First-principles data

Task: estimate the r2SCAN+SOC result for MoAl5 (space group C2/c).
Answer: N(E) within ~0.4 eV of EF 0.252 states/eV per atom

Q: What does HISS give for Mg2Zn3Ga4 (space group Fmmm)?
A: The N(E) within ~0.2 eV of EF is 0.297 states/eV per atom.

Task: estimate the r²SCAN result for CuHg2GaSe4 (space group Fmm2).
Answer: length of lattice vector a 8.250 Å, b-axis lattice constant 8.253 Å, c 12.00 Å, density 6.913 g/cm3, average nearest-neighbor distance 2.493 Å and average distance d_avg from Hg to the 4 nearest atoms 2.673 Å

Task: estimate the rMS-RPBEl result for the (110) surface of Y2PtIn (space group P4/mmm) (7.5 Å film) (remark: doubtful: it includes the strain energy of another functional's geometry).
Answer: surface formation energy 0.97 J m-2

Task: estimate the HSE result for a thin film exposing the (001) face of CoNi2 (about 10 Å thick).
Answer: computed band gap 0.00 eV

Task: estimate the HSE result for a neutral B vacancy (9-fold site) in TaRuB (space group Pmma) (36-atom cell).
Answer: N(E) within ~0.4 eV of EF 0.321 states/eV per atom

Q: What does rVV10 give for a sheet of Sn2NiF6 (space group P-3) (2 layers)?
A: The maximum local spin moment is 1.674 μ_B.

Q: What does SevenNet-0 (machine-learned potential) give for a Sc_Zr center (7-fold site) in Zr5InPb3 (space group P63/mcm) (1 in 20)?
A: The substitutional energy is -0.45 eV.